## Co2TiGe [Fm-3m], (110) surface
r2SCAN results
surface energy per unit area: 2.20 J/m²

## zircon-type VScO$_{4}$ [I4$_{1}$/amd]
perturbation theory (r2SCAN) results
electronic dielectric constant supplied to AMSET: 4.7

## TiHf$_{7}$O$_{16}$ [P1]
Meep, on r2SCAN with the gap of HSE06 results
wire-grid polarizer extinction ratio at 193 nm: 9.6 dB
TM transmittance of the wire-grid polarizer at 193 nm: 44 %

## SnIn$_{2}$ZnP$_{4}$ [I$\bar{4}$]
r2SCAN results
ε$_{s}$: 12.8

## OsTb$_{3}$Cl$_{3}$ [P2$_{1}$/m]
r2SCAN results
width of the photon-energy interval showing hyperbolic behaviour: 0.48 eV
chroma: 9
CIELAB L*: 64
colour coordinate a*: -6
b* color value (+ yellow, − blue): 5.8
total solar absorptance of a smooth, flat surface: 70 %

## GaK$_{3}$S$_{3}$ [P2$_{1}$/c]
r2SCAN results
high-frequency dielectric constant: 3.40
lowest Γ-point optical vibrational wavenumber: 25 cm^-1
highest optical phonon frequency for q → 0 including the nonanalytic term: 386 cm^-1
average frequency ω$_{avg}$ of the polar lattice vibrations: 60 cm^-1

## Bi$_{10}$Ba$_{8}$O$_{27}$ [R$\bar{3}$]
r2SCAN results
D$_{calc}$: 8.02 g/cm^3
decomposition energy ΔE$_{d}$ (compound minus competing phases): 78 meV/atom
cohesive energy (E$_{coh}$): 4.41 eV/atom
total density of states (TDOS) at E$_{F}$: 0.06 per eV per atom

## inverse spinel SnZn$_{2}$O$_{4}$ [Imma]
r2SCAN results
D$_{calc}$: 6.40 g/cm^3
decomposition energy ΔE$_{d}$ (compound minus competing phases): 17 meV/atom
cohesive energy (E$_{coh}$): 4.19 eV/atom
measured: SnZn2O4 (spinel, Fd-3m): density = 6.393 g/cm³ (X-ray density)

## Ga$_{2}$Zr$_{2}$Sc(301) slab [P4/mbm]
r2SCAN results
surface energy per unit area: 1.83 J/m²

## Zn$_{6}$MgSc$_{5}$ [Immm]
r2SCAN results
D$_{calc}$: 4.87 g/cm^3
decomposition energy ΔE$_{d}$ (compound minus competing phases): 12 meV/atom
cohesive energy (E$_{coh}$): 2.93 eV/atom
total density of states (TDOS) at E$_{F}$: 0.59 per eV per atom

## Ca3FeRhO6 [R-3c], temperature: 300
Boltzmann equation in r2SCAN results
mean ratio of phonon line width to phonon frequency at 300 K (DFT-BTE, r2SCAN): 3.30 %
ratio of coherence conductivity κ$_{c}$ to total lattice thermal conductivity κ$_{L}$ at 300 K (BTE with the r2SCAN functional): 19.80 %

## Pr2Ti2O7 [Fd-3m]
r2SCAN results
B$_{0}$: 195 GPa

## kesterite Ag2ZnGeS4 [I-4]
r2SCAN+rVV10 results
computed E$_{g}$ (direct): 1.45 eV
measured: Ag2ZnGeS4 (tetragonal, I-42m): band gap = 2.5 eV

## Rh$_{5}$LaSi$_{2}$ [Immm]
r2SCAN, with independent particles results
film extinction coefficient at 248 nm: 2.05
Re(ñ) of the film at 248 nm: 1.66

## YNdBr$_{3}$ [C2/m]
r2SCAN+rVV10 results
B$_{0}$: 26 GPa

## BeCoZr [Pnma]
r2SCAN results
ΔH$_{f}$: -0.25 eV/atom